RPBE//r2SCAN+rVV10 run on Ge(111), with one H on each top Ge atom, after replacing 0.8 H per nm² by F, reaction H(surface) + 1/2 F2(g) → F(surface) + 1/2 H2(g), 1.25 nm² cell (remark: r2SCAN+rVV10 missed its lab check on metals) finished: cumulative average reaction energy up to this coverage, starting from zero = -3.04 eV